Calculated properties

C6H4Br2O2Se [No. 7], at a pressure of 2 GPa by HSE06+D3(BJ) => calculated smallest direct gap 3.995 eV